1. orthorhombic Ga₃VO₆ [Pna2₁]: r2SCAN+U D_calc 5.75 g/cm3, E_hull (compound itself excluded from the hull) 16 meV per atom
2. monoclinic LiSi₂N₃ [Cc]: r²SCAN D_calc 3.06 g/cm3, E_hull (compound itself excluded from the hull) 59 meV per atom, cohesive energy (E_coh) 5.48 eV per atom
3. FrMoO3F [Cmm2]: r2SCAN+rVV10 D_calc 6.32 g/cm3
4. tetragonal BiAlO₄ [I4₁md]: r²SCAN D_calc 7.38 g/cm3, E_hull (compound itself excluded from the hull) 97 meV per atom, cohesive energy (E_coh) 4.72 eV per atom
5. triclinic Na₂OsF₇ [P1]: r²SCAN D_calc 3.93 g/cm3, E_hull (compound itself excluded from the hull) 25 meV per atom, cohesive energy (E_coh) 4.09 eV per atom
6. monoclinic Ti₂SnO₅ [P2₁/c]: r2SCAN+rVV10 D_calc 4.45 g/cm3, E_hull (compound itself excluded from the hull) 65 meV per atom, cohesive energy (E_coh) 6.28 eV per atom
7. hexagonal ThGaSi [P6/mmm]: r²SCAN D_calc 8.52 g/cm3, E_hull (compound itself excluded from the hull) -10 meV per atom, cohesive energy (E_coh) 5.18 eV per atom, total DOS at the Fermi energy 0.43 per eV per atom
8. orthorhombic Be₂AsP₃ [Imm2]: r²SCAN D_calc 3.13 g/cm3, E_hull (compound itself excluded from the hull) 69 meV per atom, cohesive energy (E_coh) 3.73 eV per atom
9. rhombohedral Ba₆Ni₅O₁₅ [R32]: r2SCAN+U D_calc 6.21 g/cm3, E_hull (compound itself excluded from the hull) -4 meV per atom
10. orthorhombic ZnAuF₃ [Pmn2₁]: r²SCAN D_calc 7.91 g/cm3, E_hull (compound itself excluded from the hull) 64 meV per atom, cohesive energy (E_coh) 3.32 eV per atom
11. CoSnF7 [P21]: r2SCAN+U+rVV10 D_calc 4.86 g/cm3, E_hull (compound itself excluded from the hull) 37 meV per atom
12. Ba2PtSiO6 [P212121]: r²SCAN D_calc 6.57 g/cm3, E_hull (compound itself excluded from the hull) 35 meV per atom, cohesive energy (E_coh) 5.60 eV per atom